Computed values

Compound, Space group, Method, Refractive index at long wavelengths, Electronic permittivity, Refractive index at 589 nm, Birefringence at long wavelengths, Birefringence at 589 nm, Abbe number
MnAl2Se3S, #1, r2SCAN shifted to the HSE06 gap, 2.26, 5.12, 2.36, 0.022, 0.026, 18
K3InCl4, Cmmm, r2SCAN+rVV10 shifted to the HSE06 gap, 1.72, 2.97, 1.77, 0.003, 0.002, 22